Calculated properties

Q: What does rev-vdW-DF2 give for CH3CNCH3/Ru(10-11)?
A: The net Bader charge on the adsorbate is -0.48 e, the work function change on adsorption (one adsorbate per 0.93 nm²) is -0.83 eV and the highest harmonic wavenumber of the adsorbate is 3035 cm-1.